Calculated properties

formula & space group & theory & remark & magnetic moment [μB per atom] & experimental value \\
\hline
lithium platinum germanide LiPtGe & P6_3/mmc, no. 194 & r²SCAN+rVV10 & - & 0.0 & - \\
Hf2WSi2 & P4/mbm & DFT (r2SCAN) & - & 0.0 & - \\
K2VS2F & P-3m1 & r²SCAN+rVV10 & the magnetic order is undecided & 0.0 & - \\
intermetallic CaBi3 & Pm-3m, no. 221 & r²SCAN+rVV10 & - & 0.0 & - \\
indium niobium oxide InNb3O9 & Pmc2_1, no. 26 & DFT (r2SCAN) & - & 0.0 & - \\
zirconium tin oxide Zr2SnO5 & Cmmm, no. 65 & hybrid DFT (HSE06) & - & 0.0 & - \\
PrHfSbO6 & P312, no. 149 & DFT (r2SCAN) & 4f moments left out & 0.0 & - \\
BaSr11Al4O16F4 & P422, no. 89 & r²SCAN+rVV10 & - & 0.0 & - \\
barium zinc nitride Ba2ZnN2 & I4/mmm, no. 139 & B3LYP & - & 0.0 & - \\
calcium tin telluride CaSn4Te5 & I4/mmm, no. 139 & r²SCAN+rVV10 & - & 0.0 & - \\
copper palladium oxide CuPdO2 & Pmna, no. 53 & DFT (r2SCAN) & - & 0.0 & - \\
orthorhombic perovskite sodium antimonate & - & hybrid DFT (HSE06) & - & 0.0 & - \\
La7Pt3 & P63mc & DFT (r2SCAN) & - & 0.0 & - \\
Hf3ZrBN3 & Pm-3m, no. 221 & DFT (r2SCAN) & - & 0.0 & - \\
In2SbSe & P4/mmm, no. 123 & r²SCAN+rVV10 & - & 0.0 & - \\
LaMn2P2 & I4/mmm & DFT (r2SCAN) & - & 0.0 & - \\
La3SbN2 & Pmmn & r²SCAN+rVV10 & - & 0.0 & - \\
strontium gallium phosphide Sr3Ga2P4 & C2/c, no. 15 & DFT (r2SCAN) & - & 0.0 & - \\
Mg3TeSe2 & Cc, no. 9 & DFT (r2SCAN) & - & 0.0 & - \\
ZrNF & P21/c & DFT (r2SCAN) & - & 0.0 & - \\
potassium perrhenate (KReO4) & I4_1/a, no. 88 & hybrid DFT (HSE06) & - & 0.0 & - \\
intermetallic Nb5Ir & Cmmm, no. 65 & DFT (r2SCAN) & - & 0.0 & - \\
K2Ga(CO3)(PO4) & P2_1/m, no. 11 & DFT (r2SCAN) & - & 0.0 & - \\
Cu3Au-type Ni3Pt & - & DFT (r2SCAN) & - & 0.7 & saturation moment per atom = 0.38 μB (Cu3Au type (L1_2), ordered, annealed, ordered; extrapolated to 0 K) \\